Calculated properties

* amorphous In-Ga-Zn oxide (In:Ga:Zn = 2:1:3), In atom (bonded to 6 O; 3.69 Å from the defect) at interstitial H (charge +1; as a hydroxyl; nearest metals In at 2.6 Å, Ga at 2.6 Å, In at 2.7 Å, In at 3.1 Å and In at 3.2 Å): DFT (r2SCAN) (remark: not checked against measurements; a learned potential made the glass; includes a lasting rearrangement of the glass; without the cell's charged background, about 0.2 eV higher per unit of positive charge; with the core hole its sign may differ) initial-state In 1s binding-energy shift (relative to its element's mean in the defect-free film) 0.17 eV, initial-state In 1s binding-energy shift (relative to the same atom without the defect) 0.22 eV
* amorphous oxide of In and Ga in the atomic ratio 1:2, In atom (neighbours O at 2.15, 2.24, 2.25, 2.26 and 2.33 Å; H at 1.77 Å; nearest metal Ga at 3.29 Å; 1.77 Å from the defect) at interstitial H (charge -1; as H on metal; nearest metals In at 1.8 Å, Ga at 2.3 Å, Ga at 2.5 Å, In at 3.0 Å and In at 3.1 Å): DFT (r2SCAN) (remark: not checked against measurements; a learned potential made the glass; usually not the lowest form at this charge; without the cell's charged background, about 0.2 eV higher per unit of positive charge; with the core hole its sign may differ) initial-state In 1s binding-energy shift (relative to its element's mean in the defect-free film) 0.05 eV, initial-state In 1s binding-energy shift (relative to the same atom without the defect) -0.58 eV